Computed values

crystal  system  method  remark  result
amorphous InGaZnO4 (cooled at 270 K/ps)  O atom (neighbours Ga at 1.87 Å (which has 4 O), Ga at 1.88 Å (4 O), In at 2.13 Å (4 O)), defect-free, quenched sample 1, 1 eV broadening, energy scale calibrated to ZnO's measured peak  LAK with a full core hole on r2SCAN geometries  such values missed their lab check; a learned potential made the glass  X-ray absorption onset E_onset at the O K edge (0.25 Mb criterion) 532.50 eV; O K-edge XAS centroid (528–548 eV) 538.22 eV; position of the only O K-edge absorption peak 535.3 eV
amorphous mixed oxide of indium, gallium and zinc in the atomic proportions 10:1:1  O atom (neighbours In at 2.12 Å (which has 5 O), In at 2.14 Å (5 O), In at 2.20 Å (5 O), Zn at 2.32 Å (5 O)), defect-free, quenched sample 1, 1 eV broadening, energy scale calibrated to ZnO's measured peak  r2SCAN with a full core hole  such values missed their lab check; a learned potential made the glass  X-ray absorption onset E_onset at the O K edge (0.25 Mb criterion) 531.56 eV; O K-edge XAS centroid (528–548 eV) 538.05 eV; 1st peak energy in O K-XANES (of 2 peaks) 533.5 eV; energy position of oxygen K-edge XANES peak 2 of 2 536.5 eV
amorphous In-Ga-Zn oxide (In:Ga:Zn = 1:1:2)  O atom (neighbours Ga at 1.89 Å (which has 4 O), Zn at 1.97 Å (5 O), Zn at 2.06 Å (4 O), In at 2.63 Å (6 O); 2.02 Å from the defect) at an O vacancy (charge +2; the missing O was bonded to 2 In and 2 Zn; nearest metals Zn at 2.0 Å, In at 2.4 Å, In at 2.4 Å, Zn at 3.0 Å and Ga at 3.4 Å), 1 eV broadening, energy scale calibrated to ZnO's measured peak  r2SCAN with a full core hole  such values missed their lab check; a learned potential made the glass; includes a lasting rearrangement of the glass  X-ray absorption onset E_onset at the O K edge (0.25 Mb criterion) 531.71 eV; O K-edge XAS centroid (528–548 eV) 538.32 eV; 1st peak energy in O K-XANES (of 2 peaks) 532.8 eV; energy position of oxygen K-edge XANES peak 2 of 2 535.5 eV
amorphous mixed oxide of indium, gallium and zinc in the atomic proportions 3:1:1  O atom (of a hydroxyl; neighbours Ga at 1.94 Å (which has 4 O), Zn at 2.06 Å (4 O); H at 0.972 Å; 0.97 Å from the defect) at interstitial H (charge +1; as a hydroxyl; nearest metals Ga at 2.4 Å, Zn at 2.7 Å, Zn at 2.8 Å, Zn at 2.9 Å and Ga at 3.0 Å), 1 eV broadening, energy scale calibrated to ZnO's measured peak  LAK with a full core hole on r2SCAN geometries  such values missed their lab check; a learned potential made the glass  X-ray absorption onset E_onset at the O K edge (0.25 Mb criterion) 533.79 eV; O K-edge XAS centroid (528–548 eV) 539.19 eV; 1st peak energy in O K-XANES (of 3 peaks) 535.4 eV; energy position of oxygen K-edge XANES peak 2 of 3 537.4 eV; O K-edge photoabsorption peak location (no. 3 of 3) 542.6 eV
amorphous mixed oxide of indium, gallium and zinc in the atomic proportions 2:1:1  O atom (neighbours In at 2.07 Å (which has 5 O), In at 2.12 Å (6 O), In at 2.15 Å (6 O)), defect-free, quenched sample 1, 1 eV broadening, energy scale calibrated to ZnO's measured peak  r2SCAN with half a core hole  such values missed their lab check; a learned potential made the glass  X-ray absorption onset E_onset at the O K edge (0.25 Mb criterion) 530.79 eV; O K-edge XAS centroid (528–548 eV) 538.48 eV; 1st peak energy in O K-XANES (of 5 peaks) 532.9 eV; energy position of oxygen K-edge XANES peak 2 of 5 537.1 eV; O K-edge photoabsorption peak location (no. 3 of 5) 539.5 eV; energy position of peak 4 of 5 in the O K-edge X-ray absorption near-edge structure 542.8 eV
In2O3 in the amorphous phase  O atom (neighbours In at 2.09 Å (which has 5 O), In at 2.12 Å (5 O), In at 2.21 Å (6 O)), defect-free, quenched sample 3, 1 eV broadening, energy scale calibrated to ZnO's measured peak  LAK with a full core hole on r2SCAN geometries  such values missed their lab check; a learned potential made the glass  X-ray absorption onset E_onset at the O K edge (0.25 Mb criterion) 530.78 eV; O K-edge XAS centroid (528–548 eV) 537.65 eV; 1st peak energy in O K-XANES (of 2 peaks) 533.4 eV; energy position of oxygen K-edge XANES peak 2 of 2 536.1 eV
amorphous In-Zn oxide (In:Zn = 1:1)  O atom (neighbours In at 2.08 Å (which has 5 O), In at 2.11 Å (5 O), In at 2.28 Å (6 O), In at 2.49 Å (6 O)), defect-free, quenched sample 1, 1 eV broadening, energy scale calibrated to ZnO's measured peak  LAK with a full core hole on r2SCAN geometries  such values missed their lab check; a learned potential made the glass  X-ray absorption onset E_onset at the O K edge (0.25 Mb criterion) 531.21 eV; O K-edge XAS centroid (528–548 eV) 538.13 eV; 1st peak energy in O K-XANES (of 4 peaks) 532.8 eV; energy position of oxygen K-edge XANES peak 2 of 4 534.8 eV; O K-edge photoabsorption peak location (no. 3 of 4) 537.9 eV; energy position of peak 4 of 4 in the O K-edge X-ray absorption near-edge structure 540.0 eV
amorphous mixed oxide of indium, gallium and zinc in the atomic proportions 5:1:6  O atom (neighbours Zn at 1.90 Å (which has 4 O), Zn at 1.91 Å (4 O), Zn at 1.98 Å (4 O)), defect-free, quenched sample 3, 1 eV broadening, energy scale calibrated to ZnO's measured peak  r2SCAN with a full core hole  such values missed their lab check; a learned potential made the glass  X-ray absorption onset E_onset at the O K edge (0.25 Mb criterion) 531.78 eV; O K-edge XAS centroid (528–548 eV) 538.30 eV; 1st peak energy in O K-XANES (of 2 peaks) 535.5 eV; energy position of oxygen K-edge XANES peak 2 of 2 544.0 eV